{"compound": "chlorine at the asymmetric Σ75 (3 -4 0)/(2 -11 10) grain boundary with 52.2° misorientation in body-centered cubic molybdenum", "system": "lowest arrangement found, 2.69 solute atoms per nm²", "method": "PBEsol + Landauer transport", "remark": "the same calculation in r2SCAN missed its lab check on pure metals' clean boundaries; the solute changed the boundary's structure", "change in specific resistance relative to the clean grain boundary [fΩ m²]": 0.194, "AR [fΩ m²]": 1.10, "mean probability of electron backscattering into the (3 -4 0) grain for incidence from that grain [%]": 57.5, "mean probability of electron backscattering into the (2 -11 10) grain for incidence from that grain [%]": 56.9, "Landauer G/A [×10¹⁵ S/m²]": 0.5201}
{"compound": "cobalt at a coherent Σ3 (111)[1-10] twin boundary in face-centered cubic copper", "system": "substituting for Cu, 3.01 solute atoms per nm²", "method": "PBEsol + Landauer transport", "remark": "the same calculation in r2SCAN missed its lab check on pure metals' clean boundaries; the solute hardly binds there; the solute's site lies off the boundary plane; the functionals differ widely on the added resistance; what a magnetic solute adds depends strongly on the functional; may not be converged", "change in specific resistance relative to the clean grain boundary [fΩ m²]": 0.247, "AR [fΩ m²]": 0.273, "average reflection probability R [%]": 23.4, "Landauer G/A [×10¹⁵ S/m²]": 0.8542}